Within DFT-r2SCAN, Zr₁₂ZnAl₃ (P4/mmm) (remark: metallic, and in good metals electrons carry most of the heat) is found to have a ratio of bulk modulus to shear modulus of 1.81, a longitudinal sound velocity vL of 5.32 km s⁻¹, a shear sound velocity of 3.00 km s⁻¹, an average speed of sound of 3.33 km s⁻¹, a T_Debye of 361 K and a lower limit of lattice thermal conductivity of 0.83 W/(m K).